DFT results

At the CAM-B3LYP+SOC level, Na2GeTeO6 (R-3, no. 148) shows a second-order elastic constant C33 of 332.3 GPa, a second-order elastic constant C44 of 71.29 GPa, a polycrystalline Poisson's ratio ν (Hill average) of 0.280, a longitudinal sound velocity v_l (polycrystalline) of 7.569 km/s, a shear sound speed (polycrystalline) of 4.183 km/s and a Debye temperature derived from elastic moduli of 637.9 K.
At the DFT (PBEsol) level, RuCuNiAl3 intermetallic (P3m1, no. 156) shows a second-order elastic constant C33 of 324.5 GPa, a second-order elastic constant C44 of 38.30 GPa, a direction-averaged ω_p of 5.333 eV, an in-plane Drude plasma frequency of 5.330 eV, a ħω_p,c of 5.340 eV and a direction-averaged ρλ of 9.511 10⁻¹⁶ Ω m².
According to DFT (PBEsol), hafnium iridium boride (HfIr2B2) (I4/mmm, no. 139) has a second-order elastic constant C33 of 476.6 GPa, a second-order elastic constant C44 of 159.2 GPa, a polycrystalline Poisson's ratio ν (Hill average) of 0.270, a longitudinal sound velocity v_l (polycrystalline) of 5.596 km/s, a shear sound speed (polycrystalline) of 3.140 km/s and a Debye temperature derived from elastic moduli of 452.5 K.
At the DFT (PBEsol) level, calcium ruthenium antimonide (CaRu2Sb2) (I4/mmm, no. 139) shows a second-order elastic constant C33 of 154.9 GPa, a second-order elastic constant C44 of 28.69 GPa, a direction-averaged ω_p of 3.584 eV, an in-plane Drude plasma frequency of 3.153 eV, a ħω_p,c of 4.318 eV and a direction-averaged ρλ of 21.30 10⁻¹⁶ Ω m².
At the hybrid DFT (HSE06) level, scandium copper silicide (ScCuSi) (P63/mmc, no. 194) shows a second-order elastic constant C33 of 127.9 GPa, a second-order elastic constant C44 of 75.54 GPa, a polycrystalline Poisson's ratio ν (Hill average) of 0.221, a longitudinal sound velocity v_l (polycrystalline) of 6.636 km/s, a shear sound speed (polycrystalline) of 3.970 km/s and a Debye temperature derived from elastic moduli of 518.9 K.
At the DFT (PBEsol) level, Sr2PtNi3 intermetallic (R-3m, no. 166) shows a second-order elastic constant C33 of 168.4 GPa, a second-order elastic constant C44 of 41.84 GPa, a polycrystalline Poisson's ratio ν (Hill average) of 0.319, a longitudinal sound velocity v_l (polycrystalline) of 4.190 km/s, a shear sound speed (polycrystalline) of 2.161 km/s and a Debye temperature derived from elastic moduli of 280.4 K.
According to DFT (PBEsol), manganese aluminum silicide (MnAl2Si) (P63/mmc, no. 194) has a second-order elastic constant C33 of 254.3 GPa, a second-order elastic constant C44 of 85.26 GPa, a polycrystalline Poisson's ratio ν (Hill average) of 0.251, a longitudinal sound velocity v_l (polycrystalline) of 7.980 km/s, a shear sound speed (polycrystalline) of 4.601 km/s and a Debye temperature derived from elastic moduli of 638.1 K.
At the DFT (PBEsol) level, Hf2GaAl3 intermetallic (R-3m, no. 166) shows a second-order elastic constant C33 of 251.5 GPa, a second-order elastic constant C44 of 97.77 GPa, a polycrystalline Poisson's ratio ν (Hill average) of 0.196, a longitudinal sound velocity v_l (polycrystalline) of 5.484 km/s, a shear sound speed (polycrystalline) of 3.372 km/s and a Debye temperature derived from elastic moduli of 433.4 K.
At the hybrid DFT (HSE06) level, Pt4Cu3 intermetallic (R3, no. 146) shows a second-order elastic constant C33 of 310.4 GPa, a second-order elastic constant C44 of 54.44 GPa, a polycrystalline Poisson's ratio ν (Hill average) of 0.364, a longitudinal sound velocity v_l (polycrystalline) of 4.172 km/s, a shear sound speed (polycrystalline) of 1.929 km/s and a Debye temperature derived from elastic moduli of 268.9 K.
At the hybrid DFT (HSE06) level, ZrVPb intermetallic (I4/mmm, no. 139) shows a second-order elastic constant C33 of 193.7 GPa, a second-order elastic constant C44 of 64.04 GPa and a polycrystalline Poisson's ratio ν (Hill average) of 0.330.
At the DFT (PBEsol) level, Ti2Ru3IrAl2 (P4/mmm) shows a second-order elastic constant C33 of 434.9 GPa, a second-order elastic constant C44 of 98.92 GPa, a polycrystalline Poisson's ratio ν (Hill average) of 0.281, a longitudinal sound velocity v_l (polycrystalline) of 6.354 km/s, a shear sound speed (polycrystalline) of 3.504 km/s and a Debye temperature derived from elastic moduli of 485.9 K.
At the N12 level, strontium calcium bismuth oxide (SrCaBi2O6) (R3, no. 146) shows a second-order elastic constant C33 of 105.9 GPa, a second-order elastic constant C44 of 47.73 GPa, a largest normal-mode wavenumber at the simulation cell's Brillouin-zone center of 582.4 cm^-1, an enthalpy of mixing ΔH_mix from the R3 end members CaBiO3 and SrBiO3 of -14.25 meV per atom, a polycrystalline Poisson's ratio ν (Hill average) of 0.288 and a longitudinal sound velocity v_l (polycrystalline) of 4.558 km/s.
At the DFT (PBEsol) level, yttrium hafnium nitride (Y2HfN3) (I4/mmm, no. 139) shows a second-order elastic constant C33 of 430.0 GPa, a second-order elastic constant C44 of 137.2 GPa, a direction-averaged ω_p of 5.419 eV, an in-plane Drude plasma frequency of 5.525 eV, a ħω_p,c of 5.199 eV and a direction-averaged ρλ of 15.16 10⁻¹⁶ Ω m².
According to DFT (PBEsol), calcium palladium boride (CaPd3B) (P4mm, no. 99) has a second-order elastic constant C33 of 193.4 GPa, a second-order elastic constant C44 of 8.80 GPa and a polycrystalline Poisson's ratio ν (Hill average) of 0.410.
At the DFT (PBEsol) level, Fe2NiRu5 intermetallic (I4/mmm, no. 139) shows a second-order elastic constant C33 of 473.1 GPa, a second-order elastic constant C44 of 214.1 GPa, a polycrystalline Poisson's ratio ν (Hill average) of 0.269, a longitudinal sound velocity v_l (polycrystalline) of 6.921 km/s, a shear sound speed (polycrystalline) of 3.891 km/s and a Debye temperature derived from elastic moduli of 560.0 K.
At the DFT (PBEsol) level, zirconium palladium nickel silicide (ZrPdNiSi2) (I-4m2, no. 119) shows a second-order elastic constant C33 of 294.9 GPa, a second-order elastic constant C44 of 83.89 GPa, a polycrystalline Poisson's ratio ν (Hill average) of 0.321, a longitudinal sound velocity v_l (polycrystalline) of 6.228 km/s, a shear sound speed (polycrystalline) of 3.200 km/s and a Debye temperature derived from elastic moduli of 437.7 K.